Computed values

| compound | system | functional | remark | quadrupole coupling C_Q of ⁷¹Ga [MHz] |
|---|---|---|---|---|
| amorphous InGaZnO$_4$ with a low mass density of 4.75 g cm⁻³ | Ga atom (bonded to 4 O; 3.73 Å from the defect) at interstitial H (charge -1; as a hydroxyl; nearest metals Ga at 2.4 Å, Ga at 2.5 Å, Zn at 2.5 Å, Zn at 3.2 Å and In at 3.4 Å) | HSE06 on r2SCAN geometries | such values missed their lab check; a learned potential made the glass; metals trap two of the electrons, and in HSE06 such forms are almost never as stable as charge +1; includes a lasting rearrangement of the glass | 18.6 |